Formula  Symmetry  System  Functional  Result
Al5NPAs3  #160  pressurized to 3 GPa  GFN1-xTB (tight binding)  atomic volume 19.0 Å^3/atom
intermetallic Mg6ZnAl  #38  -  DFT-PBEsol  D(E) averaged from about 0.4 eV below to about 0.4 eV above E_F 0.393 states/eV per atom; total energy with respect to the P4/mmm-ordered phase 0.446 meV/atom
Ta3Pd2PtIn3  P-62m  -  r2SCAN+rVV10  formation energy from the elements -0.16 eV/atom
Ni3Sn4  C2/m  -  PBEsol+DMFT  long-time d-shell moment in the paramagnet (maximum over sites) 0.040 μ_B; max. instantaneous d moment 0.959 μ_B; ratio of the quasiparticle effective mass to the band mass 1.160